| Crystal | Method | Remark | Reaction threshold energy from thermochemistry at 0 K [eV] |
|---|---|---|---|
| gas-phase dissociative ionization e⁻ + SiMe(SH) → SiMe + SH⁺ + 2 e⁻ | PBE0-D3(BJ)//ωB97X-D3(BJ) | not checked against measurements | 14.13 |
| dissociative ionization of gaseous Pd(PF$_{3}$) to Pd + PF$_{3}$⁺ + 2 e⁻ by electron impact | PBE0-D3(BJ)//ωB97X-D3(BJ) | not checked against measurements | 13.22 |